bixbyite In₂O₃, complex formed by a Sn-for-In substitution and a Mg-for-In substitution, charge +1, spin 1/2, on the In site with 6 O at a mean 2.18 Å and the In site with 6 O at a mean 2.19 Å, about C1 symmetry, nucleus: Sn with 6 O at 2.06 to 2.10 Å, part of the defect, 5.13 Å from the atom with the most spin | DD-PBE0 on HSE06 geometries (remark: the isotropic part lacks core polarization) | a_iso(¹¹⁹Sn): 3.60 MHz | ¹¹⁹Sn dipolar hyperfine coupling T (A∥ = a_iso + 2T): -0.27 MHz
cassiterite (SnO₂), Mo-for-Sn substitution, charge 0, spin 1, about C2h symmetry, nucleus: Sn with 6 O at 2.05 to 2.07 Å, 3.72 Å from the atom with the most spin, mean of 2 alike | r²SCAN on HSE06 geometries (remark: the isotropic part lacks core polarization) | a_iso(¹¹⁹Sn): -94.8 MHz | ¹¹⁹Sn dipolar hyperfine coupling T (A∥ = a_iso + 2T): -1.78 MHz
monoclinic HfO₂ [P2₁/c], complex formed by a Cu interstitial defect and a Sn-for-Hf substitution, charge +2, spin 1/2, about C1 symmetry, nucleus: Sn with 7 O at 2.03 to 2.37 Å and 1 Cu at 2.53 Å, part of the defect, 2.53 Å from the atom with the most spin | DD-PBE0 on HSE06 geometries (remark: the isotropic part lacks core polarization) | a_iso(¹¹⁹Sn): 28.9 MHz | ¹¹⁹Sn dipolar hyperfine coupling T (A∥ = a_iso + 2T): -1.19 MHz
monoclinic ZrO₂, Sn-for-Zr substitution, charge -1, spin 1/2, about C1 symmetry, nucleus: Sn with 6 O at 2.07 to 2.37 Å, part of the defect and with the most spin | DD-PBE0 on HSE06 geometries (remark: this charge is never the stable one; the isotropic part lacks core polarization) | a_iso(¹¹⁹Sn): -24499 MHz | ¹¹⁹Sn dipolar hyperfine coupling T (A∥ = a_iso + 2T): -63.3 MHz
zinc-blende Si₀.₅Ge₀.₅, complex formed by a H interstitial defect and a Sn-for-Ge substitution, an ordered alloy, charge 0, spin 1/2, about C3v symmetry, nucleus: Sn with 4 Si at 2.55 to 2.85 Å, part of the defect and with the most spin | DD-PBE0 on HSE06 geometries (remark: this charge is never the stable one; sensitive to the k-mesh; rough, as it's sensitive to the k-mesh; the isotropic part lacks core polarization) | a_iso(¹¹⁹Sn): -1065 MHz | ¹¹⁹Sn dipolar hyperfine coupling T (A∥ = a_iso + 2T): -191 MHz
GaAs, complex formed by a Sn-for-Ga substitution and an O-for-As substitution, charge +1, spin 1/2, about C3v symmetry, nucleus: Sn with 3 As at 2.61 Å and 1 O at 2.97 Å, part of the defect and with the most spin | HSE06 hybrid DFT (remark: this charge is never the stable one; the isotropic part lacks core polarization) | a_iso(¹¹⁹Sn): -4758 MHz | ¹¹⁹Sn dipolar hyperfine coupling T (A∥ = a_iso + 2T): -329 MHz